Simulation summary

An O atom (bonded to 2 In and 1 Zn; to 3 In and 1 Zn without the defect; 1.71 Å from the defect) at interstitial H (charge +1; as a hydroxyl; nearest metals Zn at 2.3 Å, In at 2.6 Å, In at 2.6 Å, Zn at 2.6 Å and In at 3.0 Å) in amorphous In-Ga-Zn oxide (In:Ga:Zn = 4:2:3) was studied in r²SCAN (remark: not checked against measurements; a learned potential made the glass; the structure isn't a minimum in HSE06; includes a lasting rearrangement of the glass; without the cell's charged background, about 0.2 eV higher per unit of positive charge; with the core hole its sign may differ), where its initial-state O 1s core-level binding energy shift relative to the O average in the defect-free film equals -0.12 eV and its initial-state O 1s core-level binding energy shift relative to the same atom in the defect-free structure equals -0.14 eV.
As(NMe2)3 adsorbed on hydroxylated α-Al2O3(0001), with 15.3 bridging OH per nm² (coverage 0.73 per nm², intact) was studied in rev-vdW-DF2//r²SCAN+rVV10 (remark: not checked against measurements), where its adsorption energy, defined as E(adsorbate/surface) − E(surface) − E(free adsorbate) equals -0.72 eV.
Within rev-vdW-DF2, loss of a C atom from CCHCHCHCCHC* to the Ir(111) surface, leaving CHCCHCHCHC* + C* is found to have a C–C distance at the transition state (breaking bond) of 2.26 Å, a transition-state imaginary-mode wavenumber with immobile slab atoms, sign dropped of 217 cm⁻¹, a net charge on the adsorbate at the saddle point (Bader partitioning) of -0.80 e and a zero-point energy correction to the forward activation energy of -0.07 eV.
Within transition-state theory on rev-vdW-DF2//r²SCAN+rVV10, the reaction Mo(CO)6 → Mo(CO)5* + CO* at a full inhibitor layer of benzotriazole (bound by benzotriazole → C6H5N3*; 2.0 per nm²), less one molecule per cell, on clean tungsten (110) surface (1.48 nm² cell, gas at 10 Pa) (remark: not checked against measurements; an upper limit; other bonds change too; with estimated vibrations) is found to have a log10 of the site-normalized net reaction rate in s⁻¹ at 150 °C, with competing channels neglected of 4.2, a log10 of the site-normalized net reaction rate in s⁻¹ at 250 °C, with competing channels neglected of 4.2 and a log10 of the site-normalized net reaction rate in s⁻¹ at 350 °C, with competing channels neglected of 4.1.
Within RPBE//r²SCAN+rVV10, the etch step (*Si)2(*SiCl)Si• + HF(g) → (*Si)2(*SiCl)SiF + H(g) (the dangling bond taking F from HF) on (2×1)-reconstructed Si(100) surface with each dimer atom capped by a single Cl (1.18 nm² cell) (remark: not checked against measurements) is found to have an energy of the separated products relative to the separated reactants of 0.44 eV.
An ordered monolayer of the silanetriol C6H7F9O3Si (O-H* + R-Si(OH)3 → O-Si(OH)2R* + H2O, R = 1H,1H,2H,2H-perfluorohexyl) on hydroxylated α-quartz SiO2(0001) (9.7 geminal silanols/nm²) was studied in optB88-vdW on rev-vdW-DF2 geometries (remark: not checked against measurements; the silanes aren't cross-linked; a small difference, which magnifies errors), where its ΔE_rxn per additional molecule for a coverage change from 2.44 to 3.25 nm⁻² (exothermic if negative) equals -0.6 eV.
Within RPBE ΔSCF on r²SCAN+rVV10 geometries, a surface Ru atom (bonded to 6 Al and 4 Ru, and to Cl and Al of the adsorbate; 0.1 Å above the adsorbate-free surface's top heavy atom) beside intact adsorbed AlMe2Cl on bare RuAl (110) substrate (coverage 1.00 per nm²) (remark: its lab check passed, but had no case like this; at best metastable, as a reacted form is lower) is found to have an E_B(Ru 3d5/2) − E_B(substrate Ru 3d5/2) of 0.11 eV.
MoO(C6H6) on Mo(110) was studied in r²SCAN+rVV10//rev-vdW-DF2 (remark: the same calculation in rev-vdW-DF2 missed its lab check), where its formation energy ΔE_f with respect to solid molybdenum and gaseous CH4, H2O and H2 equals 3.85 eV.
the surface step SiF2CH3(ads) → SiFCH3(ads) + F(ads) on CsCl-structured RuSi(110) with mixed Ru/Si termination was studied in RPBE//rev-vdW-DF2, where its intrinsic activation energy of the surface step, from the adsorbed reactant equals 0.77 eV.
An O atom (bonded to 2 In and 1 Ga; 3.93 Å from the defect) at interstitial H (charge -1; as H on metal; nearest metals Ga at 1.6 Å, Zn at 2.0 Å, Ga at 2.6 Å, Zn at 3.1 Å and In at 3.2 Å) in low-density amorphous structure of InGaZnO4 at 5.53 grams per cubic centimetre was studied in LAK on r²SCAN geometries (remark: such values missed their lab check; a learned potential made the glass; usually not the lowest form at this charge), where its ¹⁷O quadrupole coupling constant (C_Q) equals 4.58 MHz.
Tetrakis(dimethylamido)molybdenum adsorbed on a full inhibitor layer of acetylacetone (enol) (bound by Hacac + NH2* → C5H7O2* + NH3; 3.4 per nm²), less one molecule per cell, on amorphous Si3N4 with 4.3 NH2 and 4.3 NH per nm² (1.16 nm² cell) was studied in transition-state theory on optB88-vdW//r²SCAN+rVV10 (remark: not checked against measurements; one patch of a glass that a learned potential made; the slab has a lower form; with estimated vibrations), where its Arrhenius E_a for molecular desorption at 250 °C equals 1.23 eV, its log10(k_des/s⁻¹) for molecular desorption at 150 °C equals 5.1, its log10(k_des/s⁻¹) for molecular desorption at 250 °C equals 7.9 and its log10(k_des/s⁻¹) for molecular desorption at 350 °C equals 9.8.
The reaction Hf* + 4 F* + 2 Sn(acac)2(g) → Hf vacancy + HfF2(acac)2(g) + 2 SnF(acac)(g) at a top Hf atom (originally bonded to 6 F) on amorphous HfF4 model (1.39 nm² cell) was studied in r²SCAN+rVV10 (remark: this method missed its lab check on which materials etch; one site of one small amorphous model), where its overall reaction energy per atom removed equals 1.96 eV.
Within r²SCAN, the 18 Ga atoms in a-InGaZnO (In:Ga:Zn = 2:1:1) (defect-free, quenched sample 1) (remark: not checked against measurements; a learned potential made the glass) is found to have a site-averaged Ga 1s binding energy shift ΔE_B neglecting final-state effects for the 11 atoms with a first coordination shell of 4 O, relative to the overall Ga average of -0.02 eV and a site-averaged Ga 1s binding energy shift ΔE_B neglecting final-state effects for the 6 atoms with a first coordination shell of 5 O, relative to the overall Ga average of 0.06 eV.
Within rev-vdW-DF2, the band of the Si-Si stretch of SiH3 bonded to Si (mixed with the motion of the slab's own bonds; one mode per cell) at the reacting site after the step SiH4(g) → SiH3* + H* (at the two atoms of one dimer (bare Si and bare Si)) on clean Si0.25Ge0.75(001)-2×1 (2.5 nm² cell) (remark: the product may have lower forms) is found to have an average length of the stretching bonds of 2.342 Å.
rock-salt-structured MgO with Mg-site Ca substitution (2 in 16 f.u.) (one quasi-random cell, stress-free, space group Fmmm, pseudocubic axes a ≤ b ≤ c) was studied in GGA-PBEsol (remark: not checked against measurements), where its a-axis length equals 4.293 Å, its cell parameter along the b axis equals 4.293 Å, its unit-cell dimension c equals 4.294 Å, its cell volume per formula unit equals 19.79 Å³ and its maximum lattice angle deviation from 90° equals 0.1 degrees.
TaN (P-6m2) (WC-type structure, in shear on (0001) along [1-100], other stresses relaxed) was studied in r²SCAN, where its strain normal to the shear plane at 17.5% shear strain equals 1.3 %, its strain normal to the shear plane at 19.2% shear strain equals 1.4 % and its strain normal to the shear plane at 21% shear strain equals 1.5 %.
Within HSE06 on r²SCAN geometries, an O atom (bonded to 1 In and 2 Ga; 3.02 Å from the defect) at an O vacancy holding one H (charge -1; as H on metal; the missing O was bonded to 3 Ga; nearest metals Ga at 1.9 Å, Ga at 2.0 Å, Ga at 2.6 Å, Ga at 3.2 Å and Ga at 3.4 Å) in amorphous In-Ga oxide (In:Ga = 1:5) (remark: such values missed their lab check; a learned potential made the glass; metals trap two of the electrons, and in HSE06 such forms are almost never as stable as charge +1) is found to have a ¹⁷O quadrupole coupling constant (C_Q) of 5.66 MHz.
Within PBEsol on r²SCAN geometries, an O vacancy (3.9 Å into the amorphous Al2O3 from the electrode's outer plane; nearest its centre are O at 1.7 Å, Al at 2.1 Å and Al at 2.1 Å) in a stack of amorphous Al2O3 between Mo(110) electrodes with 6.2 more O per nm² (remark: atoms' shifts narrowly missed their lab check; one small model of the interface; the stack has a lower, rebuilt form; includes a wider rearrangement of the stack) is found to have a change in initial-state O 1s binding energy caused by the defect at one atom 1.7 Å from its centre of 0.78 eV, a defect-induced ΔE_B(Al 2p) (initial state, one atom 2.1 Å from the defect center, lower of 2 distinct values there) of 0.45 eV, an initial-state Al 2p BE shift due to the defect for the atom with the higher of 2 distinct values 2.1 Å from its center of 0.62 eV, a change in initial-state O 1s binding energy caused by the defect at one atom 2.4 Å from its centre of 0.88 eV, a change in initial-state Al 2p binding energy caused by the defect at one atom 2.5 Å from its centre of 0.39 eV and an initial-state O 1s binding-energy shift caused by the defect (one atom 2.8 Å from the defect's centre, the 4th highest in value of 4 sorts there) of 0.08 eV.
Within harmonic transition-state theory on optB88-vdW//rev-vdW-DF2, the H-elimination step cyclo[CCCH(O)CHCH]* → cyclo[CCCCH(O)CH]* + H* on an Ru(10-15) slab (remark: the same calculation in rev-vdW-DF2 missed its lab check on barriers) is found to have a decadic logarithm of the forward rate coefficient in s⁻¹ at 200 °C of 5.7, a decadic logarithm of the forward rate coefficient in s⁻¹ at 300 °C of 7.1, a decadic logarithm of the forward rate coefficient in s⁻¹ at 400 °C of 8.0 and a log₁₀(k_−1/s⁻¹), reverse step, per site with θ = 1 for each reacting adsorbate, T = 300 °C of 6.9.
Within r²SCAN+rVV10, the reaction O(g) → O(surface) on O-adsorbed Cu(110) (θ = 2.8 O/nm², initially adsorbate-free surface) (0.72 nm² cell) (remark: this method missed its lab check; a rebuilt layer, which a real surface needn't reach) is found to have an avg. reaction energy, zero to current coverage of -4.87 eV.
the gas-phase reaction Rh(hfac)(CO)2 → Rh(hfac)(CO) + CO (hfac: hexafluoroacetylacetonato) was studied in PBE0-D3(BJ) (remark: not checked against measurements), where its bond-breaking enthalpy at 298 K equals 227.3 kJ mol⁻¹ and its entropy of reaction at 298 K and 1 bar equals 162 J/(mol K).
Within ωB97M-V//PBE0-D3(BJ), gaseous Mn(dmae)2 (dmae: 2-dimethylaminoethoxo) is found to have an electronic ground-state spin multiplicity of 6.
C on N's site in Si2N2O (Cmc21) (charge +1, atom: C with 3 Si at 1.83 to 1.84 Å, part of the defect) was studied in r²SCAN, where its net Bader charge on C in the ground state equals -1.86 e.
gaseous AuMe⁻ (doublet, anion of: methylgold) was studied in ωB97X-D3(BJ), where its zero-point energy equals 0.927 eV, its smallest harmonic wavenumber equals 453 cm⁻¹ and its highest harmonic vibrational frequency equals 3087 cm⁻¹.
the gas-phase dissociation Y(OMe)2⁺ → Y(OMe) + OCH3⁺ (rearranged) was studied in ωB97M-V//ωB97X-D3(BJ) (remark: not checked against measurements), where its 0 K dissociation energy equals 6.04 eV.
Within PBEsol + Landauer transport, nickel on the Co sublattice at the Σ11 (113)[1-10] symmetric tilt grain boundary in fluorite CoSi2 (2.13 solute atoms per nm²) (remark: the same calculation in r2SCAN missed its lab check on pure metals' clean boundaries; the solute hardly binds there; the solute's site lies off the boundary plane; may not be converged) is found to have an added area-specific resistance vs. the undoped boundary of 0.19 fΩ m², a specific resistance of 2.07 fΩ m², a mean reflection coefficient for electrons of 62.6 % and a Landauer conductance per unit area of 0.3030 ×10¹⁵ S/m².
Within r²SCAN, interstitial H in amorphous In-Ga-Zn oxide (In:Ga:Zn = 2:1:2) (charge +1, as a hydroxyl whose O is bonded to Zn at 1.99 Å, Ga at 2.05 Å, Zn at 2.08 Å, with the next O 2.34 Å from H) (remark: a learned potential made the glass; this method's wavenumbers just missed their lab check) is found to have a harmonic vibrational frequency of the O-H stretch of 3680 cm⁻¹, a length of the O–H bond of 0.969 Å and a Bader charge of the hydrogen atom of 0.57 e.
An O atom (bonded to 1 Ga and 2 Zn; 3.15 Å from the defect) at interstitial H (charge -1; as a hydroxyl; nearest metals Zn at 2.5 Å, In at 2.7 Å, Ga at 2.8 Å, In at 2.8 Å and In at 3.0 Å) in a-InGaZnO (In:Ga:Zn = 1:3:2) was studied in LAK on r²SCAN geometries (remark: such values missed their lab check; a learned potential made the glass; metals trap two of the electrons, and in HSE06 such forms are almost never as stable as charge +1; includes a lasting rearrangement of the glass; the sign means little, as η is near 1), where its ¹⁷O quadrupole coupling constant (C_Q) equals 4.80 MHz.
the dissociation of SiClOC(CH3)(CHC(CH3)(O))* into acac* and SiCl* on Si-terminated PtSi(011) (b < a < c setting) (acac: acetylacetonate) was studied in r²SCAN+rVV10//rev-vdW-DF2 (remark: the same calculation in rev-vdW-DF2 missed its lab check; the barrier may be too low, as DFT didn't follow the whole path), where its intrinsic activation energy of the surface step, from the adsorbed reactant equals 1.88 eV.
Within PBEsol (partly with r²SCAN force constants) + Boltzmann transport (3- and 4-phonon and isotope scattering), diamond-cubic Ge (remark: the host's gap nearly or wholly closes in this functional; only informally compared with measurements) is found to have a phononic thermal conductivity k_ph at 200 K of 79.6 W/(m K), a phononic thermal conductivity k_ph at 300 K of 49.9 W/(m K), a phononic thermal conductivity k_ph at 400 K of 36.1 W/(m K) and a phononic thermal conductivity k_ph at 600 K of 22.4 W/(m K). In experiments on it, the thermal conductivity is 60 W/(m K) (bulk).
Within r²SCAN with a full core hole, an O atom (neighbours In at 2.12 Å (which has 6 O), In at 2.19 Å (5 O), In at 2.20 Å (6 O), In at 2.25 Å (6 O)) in a-InGaZnO (In:Ga:Zn = 3:1:1) (defect-free, quenched sample 3, 1 eV broadening, energy scale calibrated to ZnO's measured peak) (remark: such values missed their lab check; a learned potential made the glass) is found to have an oxygen K-edge XAS onset (0.25 Mb cross-section threshold) of 531.87 eV, a center of mass of the O K-edge XAS spectrum between 528 and 548 eV of 538.24 eV, a position of the 1st of 2 absorption peaks at the O K edge of 533.5 eV and an energy position of oxygen K-edge XANES peak 2 of 2 of 538.7 eV.
Within RPBE, hexagonal VB2 (remark: not checked against measurements) is found to have a dimensionless electron–phonon coupling λ_el-ph of 0.309, a transport electron-phonon coupling constant λ_tr along a of 0.386, a λ_tr along the c axis of 0.381 and a logarithmically averaged phonon energy ħω_log of 41.5 meV.